DFT results

Ti3Ta2Co2 (No. 12) was studied in r²SCAN with spin–orbit coupling, where its orbital moments (spins along [1 0 0.80], Ta) equals 0.004 μB, its orbital moments (spins along [1 0 0.80], Co) equals 0.029 μB, its orbital moments (spins along [−0.18 0 1], Ta) equals 0.002 μB and its orbital moments (spins along [−0.18 0 1], Co) equals 0.028 μB.